Calculated properties

Calculations on GB diffusion of Zr in fcc Cu, Σ9 (221)[1-10] symmetric tilt boundary with PBEsol (remark: the same calculation in r2SCAN missed its lab check; may depend on the cell's width) yield an activation enthalpy of diffusion in the [11-4] direction, including any defect formation enthalpy of 1.88 eV, a change in diffusion activation energy from bulk to boundary (direction of lowest activation energy) of -0.68 eV and an activation energy in the easiest direction minus the bulk value, plus the segregation energy of -1.63 eV.
With RPBE, we obtain for O diffusion along the Σ5 (310)[001] symmetric tilt grain boundary in fcc Ir (remark: the same calculation in r2SCAN missed its lab check) an activation enthalpy of diffusion in the [001] direction, including any defect formation enthalpy of 1.35 eV, an activation enthalpy of diffusion in the [1-30] direction, including any defect formation enthalpy of 0.93 eV, a change in diffusion activation energy from bulk to boundary (direction of lowest activation energy) of -1.70 eV and an activation energy in the easiest direction minus the bulk value, plus the segregation energy of -3.11 eV.
Calculations on grain boundary diffusion of H along the Σ5 (210)[001] symmetric tilt grain boundary in fcc Au with r2SCAN (remark: this method missed its lab check) yield an activation enthalpy of diffusion in the [001] direction, including any defect formation enthalpy of 0.20 eV, an activation enthalpy of diffusion in the [1-20] direction, including any defect formation enthalpy of 0.22 eV, a change in diffusion activation energy from bulk to boundary (direction of lowest activation energy) of 0.03 eV and an activation energy in the easiest direction minus the bulk value, plus the segregation energy of -0.35 eV.
With RPBE, we obtain for Ta diffusion along the symmetric tilt grain boundary of hcp Ru with boundary plane (11-22) and tilt axis [1-100] (remark: the same calculation in r2SCAN missed its lab check) an activation enthalpy of diffusion in the [1-100] direction, including any defect formation enthalpy of 3.97 eV, an activation enthalpy of diffusion in the [11-2-3] direction, including any defect formation enthalpy of 3.46 eV, a change in diffusion activation energy from bulk to boundary (direction of lowest activation energy) of -1.29 eV and an activation energy in the easiest direction minus the bulk value, plus the segregation energy of -1.61 eV.
With PBEsol, we obtain for grain boundary diffusion of Ni along the Σ5 (310)[001] symmetric tilt grain boundary in fcc Rh (remark: the same calculation in r2SCAN missed its lab check) an activation enthalpy of diffusion in the [001] direction, including any defect formation enthalpy of 1.52 eV.
With PBEsol, we obtain for in-plane Al diffusion at the Rh(111)/TiN(111) coincidence interface (Ti-terminated TiN) (periodic interface cell with 16:13 surface cells, 13.9° between the lattices, TiN strain -0.4% × -0.4%) (remark: the same calculation in r2SCAN missed its lab check; an idealized interface; metastable, as the host can rebuild around the defect) an activation enthalpy of diffusion in the [-101] direction, including any defect formation enthalpy of 3.39 eV, an activation enthalpy of diffusion in the [1-21] direction, including any defect formation enthalpy of 3.39 eV, a change in diffusion activation energy from bulk to boundary (direction of lowest activation energy) of -0.42 eV and an activation energy in the easiest direction minus the bulk value, plus the segregation energy of -0.45 eV.
With PBEsol, we obtain for Be interface diffusion at the Rh(111) ∥ α-quartz SiO$_{2}$(0001) CSL interface (O-terminated) (periodic interface cell with 13:4 surface cells, 13.9° between the lattices, SiO$_{2}$ strain -1.5% × -1.5%) (remark: the same calculation in r2SCAN missed its lab check; an idealized interface) an activation enthalpy of diffusion in the [-101] direction, including any defect formation enthalpy of 1.39 eV, an activation enthalpy of diffusion in the [1-21] direction, including any defect formation enthalpy of 1.39 eV, a change in diffusion activation energy from bulk to boundary (direction of lowest activation energy) of -1.97 eV and an activation energy in the easiest direction minus the bulk value, plus the segregation energy of -4.82 eV.
With RPBE, we obtain for H diffusion along the coincidence interface of Ru(0001) with Ti(0001) (16:13 lattice match, 13.9° rotation, strains of 2.2% and 2.2% in Ti) (remark: the same calculation in r2SCAN missed its lab check; an idealized interface; metastable, as the host can rebuild around the defect; the defect probably lies lower away from the interface) an activation enthalpy of diffusion in the [2-1-10] direction, including any defect formation enthalpy of 0.43 eV, an activation enthalpy of diffusion in the [01-10] direction, including any defect formation enthalpy of 0.43 eV, a change in diffusion activation energy from bulk to boundary (direction of lowest activation energy) of -0.06 eV and an activation energy in the easiest direction minus the bulk value, plus the segregation energy of -0.56 eV.
Calculations on N diffusion in bulk bcc Ta with r2SCAN (remark: this method missed its lab check) yield a total activation energy for diffusion of 1.55 eV.
With RPBE, we obtain for Nb self-diffusion along the Σ5 (310)[001] symmetric tilt grain boundary in bcc Nb (remark: the same calculation in r2SCAN missed its lab check) an activation enthalpy of diffusion in the [001] direction, including any defect formation enthalpy of 0.25 eV.
With PBEsol, we obtain for sulfur interfacial diffusion at the coincidence-lattice interface of Ru(0001) against N-terminated TiN(111) (periodic interface cell with 16:13 surface cells, 13.9° between the lattices, TiN strain 0.3% × 0.3%) (remark: the same calculation in r2SCAN missed its lab check; an idealized interface) an activation enthalpy of diffusion in the [2-1-10] direction, including any defect formation enthalpy of 2.89 eV, an activation enthalpy of diffusion in the [01-10] direction, including any defect formation enthalpy of 2.89 eV, a change in diffusion activation energy from bulk to boundary (direction of lowest activation energy) of -0.34 eV and an activation energy in the easiest direction minus the bulk value, plus the segregation energy of -2.05 eV.
Calculations on Al diffusion along the coincidence interface of Ir(111) with Si-terminated 3C-SiC(111) (matched at 4:3 surface cells, rotated by 30°, SiC strained by 1.9% and 1.9%) with r2SCAN (remark: this method missed its lab check; an idealized interface) yield an activation enthalpy of diffusion in the [-101] direction, including any defect formation enthalpy of 3.94 eV, an activation enthalpy of diffusion in the [1-21] direction, including any defect formation enthalpy of 3.94 eV, a change in diffusion activation energy from bulk to boundary (direction of lowest activation energy) of -0.16 eV and an activation energy in the easiest direction minus the bulk value, plus the segregation energy of -0.46 eV.
With RPBE, we obtain for Pt interfacial diffusion along the coincidence boundary between Cu(111) and 3C-SiC(111) terminated by Si (periodic interface cell with 13:9 surface cells, 13.9° between the lattices, SiC strain -1.4% × -1.4%) (remark: the same calculation in r2SCAN missed its lab check; an idealized interface) an activation enthalpy of diffusion in the [-101] direction, including any defect formation enthalpy of 1.91 eV, an activation enthalpy of diffusion in the [1-21] direction, including any defect formation enthalpy of 1.91 eV, a change in diffusion activation energy from bulk to boundary (direction of lowest activation energy) of -0.14 eV and an activation energy in the easiest direction minus the bulk value, plus the segregation energy of -0.62 eV.
Calculations on diffusion of H along the Cu(111)–α-Al$_{2}$O$_{3}$(0001) coincidence boundary, Al$_{2}$O$_{3}$ being Al-terminated (periodic interface cell with 13:4 surface cells, 13.9° between the lattices, Al$_{2}$O$_{3}$ strain -4.2% × -4.2%) with PBEsol (remark: the same calculation in r2SCAN missed its lab check; an idealized interface; the cell's two interfaces act on each other across the thin layer) yield an activation enthalpy of diffusion in the [-101] direction, including any defect formation enthalpy of 0.51 eV, an activation enthalpy of diffusion in the [1-21] direction, including any defect formation enthalpy of 0.51 eV, a change in diffusion activation energy from bulk to boundary (direction of lowest activation energy) of 0.10 eV and an activation energy in the easiest direction minus the bulk value, plus the segregation energy of -0.42 eV.
Calculations on B diffusion along the coincidence interface of Rh(111) with N-terminated wurtzite AlN(000-1) (periodic interface cell with 4:3 surface cells, 30° between the lattices, AlN strain -0.1% × -0.1%) with PBEsol (remark: the same calculation in r2SCAN missed its lab check; an idealized interface) yield an activation enthalpy of diffusion in the [-101] direction, including any defect formation enthalpy of 1.23 eV, an activation enthalpy of diffusion in the [1-21] direction, including any defect formation enthalpy of 1.23 eV, a change in diffusion activation energy from bulk to boundary (direction of lowest activation energy) of -1.08 eV and an activation energy in the easiest direction minus the bulk value, plus the segregation energy of -1.33 eV.
With PBEsol, we obtain for Al diffusion along the coincidence interface of Cu(111) with Ta-terminated trigonal Ta2N(0001) (periodic interface cell with 13:9 surface cells, 13.9° between the lattices, Ta$_{2}$N strain -1.2% × -1.2%) (remark: the same calculation in r2SCAN missed its lab check; an idealized interface) an activation enthalpy of diffusion in the [-101] direction, including any defect formation enthalpy of 1.61 eV, an activation enthalpy of diffusion in the [1-21] direction, including any defect formation enthalpy of 1.61 eV, a change in diffusion activation energy from bulk to boundary (direction of lowest activation energy) of -0.37 eV and an activation energy in the easiest direction minus the bulk value, plus the segregation energy of -0.47 eV.
With RPBE, we obtain for in-plane P diffusion at the Ir(111)/TiN(111) coincidence interface (N-terminated TiN) (periodic interface cell with 16:13 surface cells, 13.9° between the lattices, TiN strain 0.8% × 0.8%) (remark: the same calculation in r2SCAN missed its lab check; an idealized interface) an activation enthalpy of diffusion in the [-101] direction, including any defect formation enthalpy of 1.45 eV, an activation enthalpy of diffusion in the [1-21] direction, including any defect formation enthalpy of 1.45 eV, a change in diffusion activation energy from bulk to boundary (direction of lowest activation energy) of -0.61 eV and an activation energy in the easiest direction minus the bulk value, plus the segregation energy of -3.06 eV.
With RPBE, we obtain for P solute diffusion in the bcc Mo lattice (remark: the same calculation in r2SCAN missed its lab check) a total activation energy for diffusion of 3.62 eV.
Calculations on Zr diffusion along the coincidence-site-lattice interface between Cu(111) and Ru(0001) (13:12 lattice match, 16.1° rotation, strains of -2.7% and -2.7% in Ru) with r2SCAN (remark: this method missed its lab check; an idealized interface) yield an activation enthalpy of diffusion in the [-101] direction, including any defect formation enthalpy of 1.63 eV, an activation enthalpy of diffusion in the [1-21] direction, including any defect formation enthalpy of 1.63 eV, a change in diffusion activation energy from bulk to boundary (direction of lowest activation energy) of 0.07 eV and an activation energy in the easiest direction minus the bulk value, plus the segregation energy of -1.07 eV.
Calculations on W diffusion along the coincidence interface of Mo(110) with β-Si3N4(0001) (matched at 15:2 surface cells, rotated by 19.5°, Si3N4 strained by 3.6% and 1.5%) with PBEsol (remark: the same calculation in r2SCAN missed its lab check; an idealized interface) yield an activation enthalpy of diffusion in the [-111] direction, including any defect formation enthalpy of 4.14 eV, an activation enthalpy of diffusion in the [1-12] direction, including any defect formation enthalpy of 4.14 eV, a change in diffusion activation energy from bulk to boundary (direction of lowest activation energy) of -0.33 eV and an activation energy in the easiest direction minus the bulk value, plus the segregation energy of -0.36 eV.
Calculations on Ge interface diffusion at the Ir(111) ∥ α-quartz SiO$_{2}$(0001) CSL interface (O-terminated) (periodic interface cell with 13:4 surface cells, 13.9° between the lattices, SiO$_{2}$ strain -0.4% × -0.4%) with PBEsol (remark: the same calculation in r2SCAN missed its lab check; an idealized interface; metastable, as the host can rebuild around the defect) yield an activation enthalpy of diffusion in the [-101] direction, including any defect formation enthalpy of 1.43 eV, an activation enthalpy of diffusion in the [1-21] direction, including any defect formation enthalpy of 1.43 eV, a change in diffusion activation energy from bulk to boundary (direction of lowest activation energy) of -2.45 eV and an activation energy in the easiest direction minus the bulk value, plus the segregation energy of -4.20 eV.
Calculations on H diffusion along the coincidence interface of Ru(0001) with Ta-terminated WC-type TaN(0001) (matched at 16:13 surface cells, rotated by 13.9°, TaN strained by 2.2% and 2.2%) with PBEsol (remark: the same calculation in r2SCAN missed its lab check; an idealized interface) yield an activation enthalpy of diffusion in the [2-1-10] direction, including any defect formation enthalpy of 0.82 eV, an activation enthalpy of diffusion in the [01-10] direction, including any defect formation enthalpy of 0.82 eV, a change in diffusion activation energy from bulk to boundary (direction of lowest activation energy) of 0.24 eV and an activation energy in the easiest direction minus the bulk value, plus the segregation energy of -0.19 eV.
Calculations on C diffusion along the coincidence interface of Ir(111) with N-terminated WC-type TaN(0001) (periodic interface cell with 16:13 surface cells, 13.9° between the lattices, TaN strain 2.7% × 2.7%) with PBEsol (remark: the same calculation in r2SCAN missed its lab check; an idealized interface) yield an activation enthalpy of diffusion in the [-101] direction, including any defect formation enthalpy of 1.48 eV, an activation enthalpy of diffusion in the [1-21] direction, including any defect formation enthalpy of 1.48 eV, a change in diffusion activation energy from bulk to boundary (direction of lowest activation energy) of -0.25 eV and an activation energy in the easiest direction minus the bulk value, plus the segregation energy of -1.91 eV.
Calculations on Zr diffusion along the Σ3 (111)[1-10] symmetric tilt grain boundary in fcc Al with PBEsol (remark: the same calculation in r2SCAN missed its lab check) yield an activation enthalpy of diffusion in the [1-10] direction, including any defect formation enthalpy of 1.95 eV, an activation enthalpy of diffusion in the [11-2] direction, including any defect formation enthalpy of 1.95 eV, a change in diffusion activation energy from bulk to boundary (direction of lowest activation energy) of 0.00 eV and an activation energy in the easiest direction minus the bulk value, plus the segregation energy of -0.24 eV.